Simulation summary

Within DFT-r2SCAN, tetragonal EuGeSc in I4/mmm is found to have a theoretical energy gap of 0.0 eV.
Within DFT-r2SCAN, monoclinic Au3In2Pd2 in C2/m is found to have a g(EF) of 0.28 per eV per atom.